First-principles data

Crystal  Symmetry  System  Functional  Remark  Result
decomposition Si₃H₈* → SiH₃SiH₂* + SiH₃* on Si/Ti-terminated C54-structured TiSi₂(131) (axes a < b < c)  -  -  harmonic transition-state theory on optB88-vdW//rev-vdW-DF2  the same calculation in rev-vdW-DF2 missed its lab check on barriers; it probably has a faster way to split; only an estimate, as no saddle converged  log10 of the forward rate constant in s⁻¹ (200 °C) 11.4; log10 of the forward rate constant in s⁻¹ (300 °C) 11.7; log10 of the forward rate constant in s⁻¹ (400 °C) 11.8; log10 of the reaction probability per collision from the gas (300 °C) 0.0
inward diffusion of O at the Si-terminated ZrSi2(021) surface  -  axes c < a < b, the most weakly bound atom of an adsorbed layer of 9.8 O atoms/nm² (6 per cell), with the others left on the surface, from its most stable site up to 2.58 Å deep to that 2.58 to 5.16 Å deep  RPBE + harmonic transition-state theory on rescaled rev-vdW-DF2 geometries and vibrations  not checked against measurements; metastable, as a structure with a displaced host atom lies lower  log10 of the rate constant in s⁻¹ (200 °C) -13.2; log10 of the rate constant in s⁻¹ (300 °C) -8.7; log10 of the rate constant in s⁻¹ (400 °C) -5.5
reaction ScCp2Cl* → Sc(cyclo[CCHCHCHCH])CpCl* + H* on Al/Sc-terminated Al3Sc(111) precovered with 10.3 Sc per nm²  -  2.03 nm² surface supercell  RPBE//rev-vdW-DF2  the program warned about an electronic state; an adsorbed state may be short-lived; it may split as it lands; the surface itself rearranges  activation barrier from the adsorbed reactant 0.54 eV
rhenium  P6₃/mmc  Zn diffusion by exchange with a vacancy, substituting for Re, as a complex with a vacant Re site  r²SCAN  not checked against measurements  migration barrier (in all three dimensions) 1.81 eV; top of the highest hop in which the guest moves (above the lowest guest-vacancy pair) 1.30 eV; solute-vacancy binding energy (positive if they attract) 0.19 eV
initially clean Ru(0001) surface with O at a coverage of 7.9 × 10¹⁴ cm⁻²  -  recoil ejection of Ru from the surface, kick along the outward normal to Ru, 9 Ru-Ru and 2 Ru-O bonds to the surface, 1.16 Å below the highest atom, 0.76 nm² cell at 0 K  r2SCAN+rVV10 on r2SCAN geometries  the same calculation in r2SCAN missed its lab check on differences between elements' cohesive energies  frozen-atom removal energy (to take neutral Ru far away with every atom frozen) 9.35 eV
the reaction HCHO* → CH2* + O* on Rh(111) precovered with 3.0 CH2CHCH2 per nm²  -  1.01 nm² cell  harmonic transition-state theory on optB88-vdW//rev-vdW-DF2  the same calculation in rev-vdW-DF2 missed its lab check on clean surfaces' barriers  log10 of the forward rate constant in s⁻¹ (200 °C) 2.2; log10 of the forward rate constant in s⁻¹ (300 °C) 4.1; log10 of the forward rate constant in s⁻¹ (400 °C) 5.5; log10 of the backward rate constant in s⁻¹ (300 °C, per site at unit coverages) 2.3
F on O's site in amorphous InGaZnO4 of low density (5.24 g/cm³)  -  -  r²SCAN  a learned potential made the glass; not checked against measurements; a lower hop is often missed; one hop doesn't show how mobile it is  standard deviation over sites of the lowest single-hop barrier (charge +1, F moves to another place) 0.66 eV
AlAs (F-43m) at 6.25% Ge occupancy of the Al site (1.4×10²¹ Ge atoms per cm³)  -  neutral dopants arranged periodically, fixed undoped r2SCAN cell, without spin-orbit interaction  r²SCAN  not checked against measurements; its carriers are neither clearly free nor bound  calculated change in the band gap on doping (between the host-like band edges) -0.009 eV
monoclinic hafnium(IV) oxide  P2₁/c  Al–Ta complex (Al_Hf–Ta_Hf), charge -1, spin 1/2, about C1 symmetry, nucleus: Al with 6 O at 1.85 to 2.10 Å, part of the defect, 3.76 Å from the atom with the most spin  DD-PBE0 on HSE06 geometries  the isotropic part lacks core polarization  isotropic ²⁷Al hyperfine coupling a 3.86 MHz; axial ²⁷Al hyperfine coupling b (A∥ = a + 2b) 0.48 MHz
wurtzite GaN  P63mc  Mn on Ga's site next to Zn on Ga's site, charge +1, spin 1, about Cs symmetry, nucleus: Ga with 4 N at 1.92 to 2.03 Å, 3.2 Å from the atom with the most spin, mean of 2 alike  DD-PBE0 on HSE06 geometries  -  quadrupole coupling eQVzz/h of ⁶⁹Ga 25.7 MHz; net spin on the atom (in its Voronoi cell) 0.008 electrons
gaseous AsCl2(NiPr2)  -  name: dichloro(diisopropylamino)arsine  binary-encounter-Bethe (BEB) theory on Hartree-Fock orbitals with an ωB97M-V threshold  not checked against measurements  total electron-impact ionization cross section at 10 eV 0.231 Å²; total electron-impact ionization cross section at 12 eV 0.780 Å²; total electron-impact ionization cross section at 15 eV 2.99 Å²; total electron-impact ionization cross section at 20 eV 8.98 Å²; total electron-impact ionization cross section at 30 eV 17.8 Å²; total electron-impact ionization cross section at 50 eV 25.3 Å²
bilayer WSSe with the Se–Se interface (S–W–Se/Se–W–S) and AbA BcB stacking  -  out-of-plane pressure of 1 GPa, stacking labeled bottom to top, anions in uppercase  optB86b-vdW  not checked against measurements  electrostatic potential step (vacuum above minus below) -49.0 mV; interlayer shear mode of rigid layers 17.8 cm-1; interlayer breathing mode of rigid layers 31.6 cm-1; splitting of the top two valence bands at K 63 meV; mean electrostatic potential at the upper layer's atoms minus the lower's -46.5 mV
α-aluminum(III) oxide  -  N interstitial (Nᵢ), M_tot = 1 μ_B at q = +2, M_tot = 2 μ_B at q = +1  DD-r2SCAN  the same atoms are lower as another defect; a lower electronic state was found; such values missed their lab check  relaxation energy (charge +2, from the geometry of charge +1) 2.84 eV; relaxation energy (charge +1, from the geometry of charge +2) 6.11 eV
α-cristobalite SiO₂(101) surface with 4.9 single silanol groups per nm²  -  band of the Hf-O stretch of OH bonded to Hf (mixed with the motion of the slab's own bonds; the highest in wavenumber of 3 such; one mode per cell) at the reacting site before the step Hf-O-H* + InMe3 → Hf-O-InMe2* + CH4 (earlier: HfCl4 binds at O-H and loses Cl as HCl, then H2O replaces the grafted group's Cl with OH, releasing HCl (three times)), 1.6 nm² supercell  r2SCAN+rVV10  such values missed their lab check in r2SCAN+rVV10; less sure, as it couples to atoms that were held  harmonic wavenumber 702 cm-1; harmonic wavenumber with D in place of H 677 cm-1
wurtzite GaN with Sr on 25% of the cation sites and Si on 25% of the cation sites  -  stress-free, one quasi-random Ga24Sr12Si12N48 cell  PBEsol  the same calculation in HSE06 missed its lab check  calculated band gap (counting any defect levels) 0.8 eV
SiH₄* + F* ⟶ SiH₃* + HF* over the Si-terminated tetragonal-phase WSi₂(112) slab precovered with 16.9 F atoms per nm²  -  1.24 nm² surface supercell  r2SCAN+rVV10//rev-vdW-DF2  not checked against measurements; the surface itself rearranges; the layer rearranges into a lower form than its reference; the layer rearranges into a higher form than its reference, and a lower one may exist; the layer has a lower arrangement that the search missed; may include a further rebuilding of the surface  reaction energy (each species adsorbed separately) 1.19 eV
HF₂⁻-induced Si–Si cleavage of SiH₂(SiH₃)-SiH₃ in water (cluster model for Si)  -  +1 explicit H2O, [etchant] = 1 M, associative route  ωB97M-V/SMD//B3LYP-D4  this method missed its lab check; with so few waters the separated reactants lie too high, so the etchant seems too reactive  Gibbs energy of the reactant complex relative to the separated reactants (25 °C) 34.0 kJ/mol; Gibbs energy of the first transition state relative to the separated reactants (Si-F forms, 25 °C) 66.0 kJ/mol; Gibbs energy of the intermediate relative to the separated reactants (adduct, 25 °C) 61.8 kJ/mol; Gibbs energy of the second transition state relative to the separated reactants (Si-Si breaks and 2 H transfers, 25 °C) 109.0 kJ/mol; Gibbs energy of the product complex relative to the separated reactants (25 °C) -70.3 kJ/mol
CoCl₂ on Al/Co-terminated CoAl(110) with 6.6 preadsorbed CH₃ per nm²  -  0.91 nm² surface supercell  rev-vdW-DF2  the layer rearranges into a higher form than its reference, and a lower one may exist  net Bader charge on the adsorbate -0.91 e; work function change on adsorption 0.86 eV; highest harmonic wavenumber of the adsorbate 377 cm-1
amorphous Ga-Zn mixed oxide with a molar Ga-to-Zn ratio of 5:1  -  Zn atom (bonded to 4 O; 3.62 Å from the defect) at an O vacancy holding one H (charge +1; as H on metal; the missing O was bonded to 3 Ga and 1 Zn; nearest metals Ga at 1.7 Å, Ga at 2.1 Å, Ga at 2.3 Å, Zn at 2.8 Å and Ga at 3.5 Å)  r²SCAN  such values missed their lab check; a learned potential made the glass  quadrupole coupling C_Q of ⁶⁷Zn -15.1 MHz; field-gradient asymmetry η 0.48
MgZnO₂  Pmc2₁  Zn-site Ru (Ru_Zn), alloy with an ordered atomic arrangement  DD-RSH-CAM  -  zero phonon line (hole capture at charge 0) 3.54 eV; relaxation energy (hole capture at charge 0) 1.74 eV; mean phonon energy (hole capture at charge 0) 54 meV; lower bound on the Huang Rhys factor (hole capture at charge 0) 32.5; classical barrier to nonradiative capture (hole capture at charge 0) 0.47 eV; emission peak if radiative (hole capture at charge 0) 1.80 eV
4H-carborundum  P6₃mc  Si–Si complex (Si_C–Si_C), 4H polytype, charge +1, spin 1/2, on the hexagonal site of C and the hexagonal site of C, about Cs symmetry, nucleus: Si with 3 C at 1.86 to 1.87 Å and 1 Si at 2.22 Å, 2.22 Å from the atom with the most spin, mean of 2 alike  DD-PBE0 on HSE06 geometries  the isotropic part lacks core polarization  isotropic ²⁹Si hyperfine coupling a -46.3 MHz; axial ²⁹Si hyperfine coupling b (A∥ = a + 2b) -15.5 MHz
the gas-phase dissociation As(NHMe)3 → As(NHMe)2 + NHMe  -  -  r2SCAN-D4//ωB97X-D3(BJ)  not checked against measurements  bond dissociation energy at 0 K 2.50 eV
reaction Al(N(CH₃)₂)3* → Al(N(CH₃)₂)2* + N(CH₃)₂* on Al-terminated RuAl(100) precovered with 5.0 Cl per nm²  -  1.61 nm² surface supercell  r2SCAN+rVV10//rev-vdW-DF2  the same calculation in rev-vdW-DF2 missed its lab check on clean surfaces' barriers; the layer rearranges into a higher form than its reference, and a lower one may exist; it binds differently on the clean surface  energy of the transition state less that on the clean surface, both relative to the gas 0.04 eV
amorphous In-Ga mixed oxide with a molar In-to-Ga ratio of 2:1  -  O atom (bonded to 2 In and 1 Ga; 2.89 Å from the defect) at an O vacancy (charge +2; the missing O was bonded to 3 In and 1 Ga; nearest metals Ga at 1.8 Å, In at 2.1 Å, In at 2.1 Å, In at 2.6 Å and Ga at 3.8 Å)  HSE06 on r2SCAN geometries  such values missed their lab check; a learned potential made the glass; includes a lasting rearrangement of the glass; the sign means little, as η is near 1  quadrupole coupling C_Q of ¹⁷O 4.96 MHz